First-principles data

## gas-phase reaction MoOCl3 + H2 → Mo(O)HCl2 + HCl
ωB97M(2)//PBE0-D3(BJ) results
remark: not checked against measurements
reaction enthalpy at 298 K: 81.0 kJ mol⁻¹

## the gas-phase reaction Zr(iBu)(NMe2)3 → ZrH(NMe2)3 + Me2C=CH2
CCSD(T)//PBE0-D3(BJ) results
remark: not checked against measurements
reaction enthalpy at 298 K: 100.0 kJ mol⁻¹

## gas-phase reaction HF + Si(OH)(OSiH3)3 → H2O + SiF(OSiH3)3, second reactant: a molecular model of a lone silanol; surface modeled: silica
PBE0-D3(BJ)//ωB97X-D3(BJ) results
remark: not checked against measurements
enthalpy of reaction at 298 K: -38.1 kJ mol⁻¹

## the gas-phase insertion IrCl(CO)3 + SiH2 → Ir(SiH2Cl)(CO)3
CCSD(T)//ωB97X-D3(BJ) results
remark: the same calculation in ωB97M-V missed its lab check on transition metals' reaction enthalpies
enthalpy of reaction at 298 K: -278.3 kJ mol⁻¹

## gas-phase reaction BH3 + HF → BH2F + H2
r2SCAN-D4//PBE0-D3(BJ) results
reaction enthalpy at 298 K: -143.2 kJ mol⁻¹

## the gas-phase reaction SiH3CH3 → SiHCH3 + H2
CCSD(T)//PBE0-D3(BJ) results
remark: not checked against measurements
reaction enthalpy at 298 K: 234.8 kJ mol⁻¹

## gas-phase reaction Al(C2H5)2Br → Al(C2H5)(CH2)Br + CH3
RPBE//PBE0-D3(BJ) results
remark: not checked against measurements
reaction enthalpy at 298 K: 310.7 kJ mol⁻¹

## gas-phase reaction Zr(OMe)3(OEt) → Zr(OH)(OMe)3 + C2H4
r2SCAN-D4//PBE0-D3(BJ) results
remark: not checked against measurements
reaction enthalpy at 298 K: 69.6 kJ mol⁻¹

## gas-phase abstraction reaction of BBr3 with CH3 to give BBr2 and CH3Br
r2SCAN-D4//ωB97X-D3(BJ) results
enthalpy of reaction at 298 K: 121.9 kJ mol⁻¹

## gas-phase reaction HfCp2Cl2 + Si(OH)2(OSiH3)2 → Hf(OSi(OH)(OSiH3)2)CpCl2 + CpH, second reactant: a molecular model of a geminal silanol; surface modeled: silica
PW6B95-D3(BJ)//ωB97X-D3(BJ) results
remark: not checked against measurements
enthalpy of reaction at 298 K: -16.7 kJ mol⁻¹

## the gas-phase reaction AlH2(Me-amd) → AlH(Me-amd) + H, Me-amd: N,N'-dimethylacetamidinate
ωB97M(2)//PBE0-D3(BJ) results
remark: not checked against measurements
reaction enthalpy at 298 K: 368.0 kJ mol⁻¹

## gas-phase reaction Ir(MeCp)(C2H4)2 + H2 → IrH(C2H4)2 + MeCpH
ωB97M-V//PBE0-D3(BJ) results
remark: not checked against measurements
reaction enthalpy at 298 K: 196.5 kJ mol⁻¹
Gibbs free energy of reaction at 298 K and 1 bar: 171 kJ mol⁻¹
Gibbs free energy of reaction at 500 K and 1 bar: 154 kJ mol⁻¹
Gibbs free energy of reaction at 700 K and 1 bar: 137 kJ mol⁻¹

## the gas-phase protolysis SiH2I2 + HCOOH → SiH2IOCHO + HI
PW6B95-D3(BJ)//ωB97X-D3(BJ) results
enthalpy of reaction at 298 K: -3.2 kJ mol⁻¹

## gas-phase reaction Al(C2H5)2I → Al(C2H5)I + C2H5
r2SCAN-D4//PBE0-D3(BJ) results
remark: not checked against measurements
reaction enthalpy at 298 K: 284.9 kJ mol⁻¹

## gas-phase reaction Pb(NEtMe)2 → PbH(NEtMe) + MeN=CHMe
CCSD(T)//PBE0-D3(BJ) results
remark: not checked against measurements
reaction enthalpy at 298 K: 88.5 kJ mol⁻¹

## the gas-phase protolysis Cu(iPr-amd) + HCl → CuCl + HiPr-amd, HiPr-amd: N,N'-diisopropylacetamidine, iPr-amd: N,N'-diisopropylacetamidinate
r2SCAN-D4//ωB97X-D3(BJ) results
remark: the same calculation in ωB97M-V missed its lab check on transition metals' reaction enthalpies
enthalpy of reaction at 298 K: -60.1 kJ mol⁻¹